formula	case	functional	remark	result
Ga vacancy near the Al$_{2}$O$_{3}$/GaN(0001) interface	0.8 Å inside GaN from interface 1, Al$_{2}$O$_{3}$/GaN on the (0001) Ga face	TASK	one site in one model; a metastable level in HSE06; includes a wider rearrangement of the stack; the same calculation in HSE06 missed its lab check	E(-1/-2) − E$_{V}$, with E$_{V}$ of GaN 1.37 eV
V_Al near the interface of coherently strained Al$_{0.5}$Ga$_{0.5}$N on GaN(0001)	d = 6.0 Å into Al$_{0.5}$Ga$_{0.5}$N from interface 2, (000$\bar{1}$) N-face of GaN abutting Al$_{0.5}$Ga$_{0.5}$N, NN: 4 N	HISS	one site in one model; a metastable level in HSE06; the defect moves or rebonds away from this site; not converged with the cell's size; the same calculation in HSE06 missed its lab check	E(+3/+2) − E$_{V}$, with E$_{V}$ of GaN 1.21 eV